Calculated properties

Formula	Theory	Result
cubic SrTiO$_3$ (100) with a tetragonal Rb$_2$HgO$_2$ (001) overlayer, coincidence cell 4	r²SCAN+rVV10 with HSE06 band edges	E$_v$(Rb$_2$HgO$_2$) - E$_v$(SrTiO$_3$) 2.49 eV; E$_c$(Rb$_2$HgO$_2$) - E$_c$(SrTiO$_3$) 2.55 eV
P-62m CaP(10-10) on I4mm BaSrTi2O6(100) [perovskite (110)]	r²SCAN+rVV10 with HSE06 band edges	E$_v$(CaP) - E$_v$(BaSrTi$_2$O$_6$) 2.34 eV; E$_c$(CaP) - E$_c$(BaSrTi$_2$O$_6$) 0.0644 eV
cubic Si (100) with a rhombohedral AgScO$_2$ (0001) overlayer, coincidence cell 4	r²SCAN+rVV10 with HSE06 band edges	E$_v$(AgScO$_2$) - E$_v$(Si) -0.922 eV; E$_c$(AgScO$_2$) - E$_c$(Si) 1.48 eV
cubic Si (111) with a rhombohedral NaTlO$_2$ (10-11) overlayer, coincidence cell 2	r²SCAN+rVV10 with HSE06 band edges	E$_v$(NaTlO$_2$) - E$_v$(Si) -1.77 eV; E$_c$(NaTlO$_2$) - E$_c$(Si) -1.06 eV
rhombohedral Ga$_2$O$_3$ (10-11) with a tetragonal Sr$_4$As$_2$O (001) overlayer	r²SCAN+rVV10 with HSE06 band edges	E$_v$(Sr$_4$As$_2$O) - E$_v$(Ga$_2$O$_3$) 3.68 eV; E$_c$(Sr$_4$As$_2$O) - E$_c$(Ga$_2$O$_3$) 0.792 eV
I-42d ZnSnP2(100) on Cmc21 Cs2S3(010)	r²SCAN+rVV10 with HSE06 band edges	E$_v$(ZnSnP$_2$) - E$_v$(Cs$_2$S$_3$) -0.767 eV; E$_c$(ZnSnP$_2$) - E$_c$(Cs$_2$S$_3$) -1.47 eV
rhombohedral Bi$_2$Te$_2$Se (0001) with an orthorhombic CsS (101) overlayer	r²SCAN+rVV10 with HSE06 band edges	E$_v$(CsS) - E$_v$(Bi$_2$Te$_2$Se) 0.651 eV; E$_c$(CsS) - E$_c$(Bi$_2$Te$_2$Se) 3.06 eV
monoclinic Rb$_2$PaF$_7$ (001) with a tetragonal PtS (101) overlayer, coincidence cell 2	r²SCAN+rVV10 with HSE06 band edges	E$_v$(PtS) - E$_v$(Rb$_2$PaF$_7$) 5.40 eV; E$_c$(PtS) - E$_c$(Rb$_2$PaF$_7$) 1.04 eV
cubic MgAl$_2$O$_4$ (110) with a monoclinic XeF$_4$ (10-2) overlayer	r²SCAN+rVV10 with HSE06 band edges	E$_v$(XeF$_4$) - E$_v$(MgAl$_2$O$_4$) -0.374 eV; E$_c$(XeF$_4$) - E$_c$(MgAl$_2$O$_4$) -3.00 eV
tetragonal CuInSe$_2$ (110) with an orthorhombic AgCuS (110) overlayer, coincidence cell 2	r²SCAN+rVV10 with HSE06 band edges	E$_v$(AgCuS) - E$_v$(CuInSe$_2$) 0.791 eV; E$_c$(AgCuS) - E$_c$(CuInSe$_2$) 1.18 eV
rhombohedral Ba$_2$NF (01-12) with an orthorhombic AlInN$_2$ (110) [wurtzite (10-10)] overlayer	r²SCAN+rVV10 with HSE06 band edges	E$_v$(AlInN$_2$) - E$_v$(Ba$_2$NF) -1.64 eV; E$_c$(AlInN$_2$) - E$_c$(Ba$_2$NF) -0.965 eV
F-43m InP(110) on I41/a BaWO4(001), fit 2	r²SCAN+rVV10 with HSE06 band edges	E$_v$(InP) - E$_v$(BaWO$_4$) 3.20 eV; E$_c$(InP) - E$_c$(BaWO$_4$) -1.63 eV
cubic SrMnO$_3$ (100) with a scheelite CaWO$_4$ (001) overlayer	r²SCAN+rVV10 with HSE06 band edges	E$_v$(CaWO$_4$) - E$_v$(SrMnO$_3$) -1.56 eV; E$_c$(CaWO$_4$) - E$_c$(SrMnO$_3$) 2.07 eV
Fm-3m NaBr(100) on P42/mnm MgF2(100)	r²SCAN+rVV10 with HSE06 band edges	E$_v$(NaBr) - E$_v$(MgF$_2$) 4.54 eV; E$_c$(NaBr) - E$_c$(MgF$_2$) 0.243 eV
R-3m YOF(0001) on P42/mnm SnO2(100)	r²SCAN+rVV10 with HSE06 band edges	E$_v$(YOF) - E$_v$(SnO$_2$) 0.613 eV; E$_c$(YOF) - E$_c$(SnO$_2$) 4.42 eV
P-4m2 InGaP2(001) [zincblende (100)] on I4/mmm Ca2ZnN2(001)	r²SCAN+rVV10 with HSE06 band edges	E$_v$(InGaP$_2$) - E$_v$(Ca$_2$ZnN$_2$) 0.129 eV; E$_c$(InGaP$_2$) - E$_c$(Ca$_2$ZnN$_2$) 0.311 eV
Fm-3m SnTe(110) on F-43m GaAs(110)	r²SCAN+rVV10 with HSE06 band edges	E$_v$(SnTe) - E$_v$(GaAs) 0.362 eV; E$_c$(SnTe) - E$_c$(GaAs) -0.690 eV
P4/nmm SrHCl(001) on F-43m InP(100)	r²SCAN+rVV10 with HSE06 band edges	E$_v$(SrHCl) - E$_v$(InP) -1.96 eV; E$_c$(SrHCl) - E$_c$(InP) 1.70 eV
hexagonal ZnO (10-10) with an orthorhombic Zn$_2$SnO$_4$ (101) [spinel (111)] overlayer	r²SCAN+rVV10 with HSE06 band edges	E$_v$(Zn$_2$SnO$_4$) - E$_v$(ZnO) -0.155 eV; E$_c$(Zn$_2$SnO$_4$) - E$_c$(ZnO) 0.139 eV
tetragonal CuAlS$_2$ (101) with a rhombohedral BaSiF$_6$ (11-20) overlayer	r²SCAN+rVV10 with HSE06 band edges	E$_v$(BaSiF$_6$) - E$_v$(CuAlS$_2$) -5.18 eV; E$_c$(BaSiF$_6$) - E$_c$(CuAlS$_2$) 2.00 eV
cubic Si (100) with a cubic PbTiO$_3$ (100) overlayer	r²SCAN+rVV10 with HSE06 band edges	E$_v$(PbTiO$_3$) - E$_v$(Si) -2.00 eV; E$_c$(PbTiO$_3$) - E$_c$(Si) -0.409 eV
orthorhombic KO (111) with a monoclinic InTaO$_4$ (010) overlayer	r²SCAN+rVV10 with HSE06 band edges	E$_v$(InTaO$_4$) - E$_v$(KO) -3.14 eV; E$_c$(InTaO$_4$) - E$_c$(KO) -2.02 eV
rhombohedral MoS$_2$ (0001) with a hexagonal InN (11-20) overlayer	r²SCAN+rVV10 with HSE06 band edges	E$_v$(InN) - E$_v$(MoS$_2$) 0.0618 eV; E$_c$(InN) - E$_c$(MoS$_2$) -0.664 eV
Pn-3m Cu2O(111) on Pnma CaH2(001)	r²SCAN+rVV10 with HSE06 band edges	E$_v$(Cu$_2$O) - E$_v$(CaH$_2$) 1.09 eV; E$_c$(Cu$_2$O) - E$_c$(CaH$_2$) -1.09 eV